When AsCa2Rh2 [Fdd2, #43] is calculated with r2SCAN, the permittivity at 633 nm (ε1) is 2.4 and the permittivity at 633 nm (ε2) is 12.
We ran r2SCAN on Tb2Au5F21 [P-1] and found that its formation energy is -2.14 eV/atom.
When TaPdAl2 [P4/mmm] is calculated with r2SCAN, the resistivity times mean free path along worst axis is 15.8 ×10⁻¹⁶ Ω m².
We ran r2SCAN on AuSSe2Y4 [P2/m, #10] and found that its mean interband ε2 from 800 to 2500 nm is 22.
We ran r²SCAN+rVV10 on I6ScTh [P-31m, #162] and found that its volume is 42.2 Å³/atom.
We ran r²SCAN+rVV10 on TaMoSe4 [P-6m2] and found that its log moment slope with log volume is 1.49 and its hydrostatic bulk modulus is 38.5 GPa.
We ran r2SCAN on BCa3O3P [P63/mmc, #194] and found that its mean Bader basin volume (Ca) is 13.5 Å³, its mean Bader basin volume (B) is 1.6 Å³, its mean Bader basin volume (P) is 45.2 Å³ and its mean Bader basin volume (O) is 14.7 Å³.
We ran r2SCAN on PtY2Zn2 [C2/m, #12] and found that its interband ε2 (3 eV) is 8.6 and its interband ε2 (5 eV) is 5.8.
When C2GeHf4S [P-6m2, #187] is calculated with r2SCAN, the formation energy is -1.18 eV/atom.
We ran r2SCAN on BaNiZrS3 [Cmcm] and found that its shear modulus is 43.4 GPa, its Young's modulus is 110 GPa, its Poisson ratio is 0.26, its density is 5.13 g/cm³, its hydrostatic bulk modulus is 76.8 GPa and its universal anisotropy index is 0.53.
When Cl2Cs2I4Nb [I4/mmm, #139] is calculated with r²SCAN+rVV10, the electron effective mass is 2.40 m_e.
When SrMg2Cu2Ge2 [R-3m] is calculated with r2SCAN, the states at the Fermi level per eV per atom of its element (Sr 4d) is 0.45, the states at the Fermi level per eV per atom of its element (Cu 3d) is 0.064, the states at the Fermi level per eV per atom of its element (Ge 4s) is 0.007 and the states at the Fermi level per eV per atom of its element (Ge 4p) is 0.24.